With scalar-relativistic LDA, we obtain for the neon–scandium neutral-atom pair in isolation (zero of energy at infinitely separated atoms, lowest electronic state obtained) (remark: not checked against measurements) an interaction energy at a separation of 0.4 Å of 959.0 eV, an interaction energy at a separation of 0.45 Å of 705.5 eV, an interaction energy at a separation of 0.5 Å of 514.1 eV, an interaction energy at a separation of 0.6 Å of 280.7 eV, an interaction energy at a separation of 0.7 Å of 163.7 eV and an interaction energy at a separation of 0.8 Å of 102.3 eV.

Calculations on a single Cu adatom on Ru(0001) with In in a quarter of its top layer with transition-state theory on r2SCAN+rVV10 with PBEsol's prefactor (remark: not checked against measurements; the slab's magnetism may be an artefact; the added element's arrangement is assumed) yield a per-path rate constant for hopping in the lowest-barrier direction at 25 °C of 140 s⁻¹, a per-path rate constant for hopping in the lowest-barrier direction at 100 °C of 16000 s⁻¹, a per-path rate constant for hopping in the lowest-barrier direction at 250 °C of 3.4e+06 s⁻¹ and a per-path rate constant for hopping in the lowest-barrier direction at 400 °C of 6.8e+07 s⁻¹.

Calculations on a C atom (in C7H6O; bonded to H and 2 C; one of 5 alike) of reacted benzaldehyde (inserted into a surface Si-Si bond) on Cl-terminated Si(100)-(2×1) (one Cl per dimer atom) (adsorbed at an areal density of 0.85/nm²) with PBEsol ΔSCF on r2SCAN+rVV10 geometries (remark: not checked against measurements; other products may be lower) yield a core-level C 1s binding-energy shift (relative to C bonded to H and 2 C in gaseous benzaldehyde, 1.38 and 1.39 Å from its heavy neighbours) of -1.37 eV.

With HSE06 on r2SCAN geometries, we obtain for an O atom (bonded to 2 In and 2 Ga; 2.91 Å from the defect) at an O vacancy holding one H (charge -1; as H on metal; the missing O was bonded to 2 In and 2 Ga; nearest metals Ga at 1.9 Å, Ga at 2.4 Å, In at 2.5 Å, In at 2.6 Å and In at 2.7 Å) in amorphous indium gallium oxide with an atomic In:Ga ratio of 1:2 (remark: such values missed their lab check; a learned potential made the glass; metals trap two of the electrons, and in HSE06 such forms are almost never as stable as charge +1) a ¹⁷O quadrupolar coupling constant C_Q of -3.09 MHz.

With r2SCAN + harmonic transition-state theory, we obtain for regular O atom near the a-HfO₂/a-In₂O₃ interface (0.6 Å into the amorphous In2O3 from interface 1, total charge +1, reaction: O-H → H on another O, sought towards the channel's middle) (remark: one path at one site in one model; only H's modes are counted, with one too many at the saddle; no tunnelling; not checked against measurements) a forward H/D kinetic isotope effect at 125 °C of 2.1, a forward H/D kinetic isotope effect at 400 °C of 1.5, a reverse H/D kinetic isotope effect at 125 °C of 2.2 and a reverse H/D kinetic isotope effect at 400 °C of 1.6.

With unimolecular rate theory on PBE0-D3(BJ), we obtain for gaseous CH3CHNH (10 Pa in 100 Pa of N2) (remark: the same calculation in ωB97M-V missed its lab check on main-group rates; faster routes may be missing) a log10 of the upper limit to the total single-step unimolecular decomposition rate in s⁻¹ at 100 °C of -33.9, a log10 of the upper limit to the total single-step unimolecular decomposition rate in s⁻¹ at 200 °C of -23.2, a log10 of the upper limit to the total single-step unimolecular decomposition rate in s⁻¹ at 300 °C of -16.2, a log10 of the upper limit to the total single-step unimolecular decomposition rate in s⁻¹ at 400 °C of -11.4 and a temperature at which the maximum estimate of the total one-step unimolecular dissociation rate reaches 0.01 s⁻¹ of 765 °C.

With DFT (PBEsol), we obtain for diffusion of the Ni self-interstitial along the metastable form of the coincidence interface of Si-terminated NiSi2(111) with N-terminated TiN(111) (periodic interface cell with 7:12 surface cells, 10.9° between the lattices, TiN strain -2.8% × -2.8%) (remark: the same calculation in r2SCAN missed its lab check; an idealized interface; the defect's lowest form includes an antisite, and might come apart; a path might leave an antisite behind; the clean interface may be only metastable) an excess migration barrier over bulk for the easiest direction of 0.34 eV and a migration barrier in the easiest direction minus the bulk's, plus the segregation energy of -1.89 eV.

Calculations on an unsupported 6-cation-layer (100) slab cleaved from ferroelectric o-Hf₀.₅Zr₀.₅O₂ (Pca21) (polarization along c, alternating Hf/Zr cation planes, biaxially strained by +1.5%, bare surfaces) with r2SCAN+rVV10 (remark: not checked against measurements; it may have no barrier to the lower form; only metastable) yield a ⟨q_Bader⟩ of cations in cation layer 1 (numbered from the surface that P points to) of 2.60 e, a ⟨q_Bader⟩ of cations in cation layer 2 (numbered from the surface that P points to) of 2.67 e, a ⟨q_Bader⟩ of cations in cation layer 3 (numbered from the surface that P points to) of 2.67 e, a ⟨q_Bader⟩ of cations in cation layer 4 (numbered from the surface that P points to) of 2.67 e, a ⟨q_Bader⟩ of cations in cation layer 5 (numbered from the surface that P points to) of 2.67 e and a ⟨q_Bader⟩ of cations in cation layer 6 (numbered from the surface that P points to) of 2.60 e.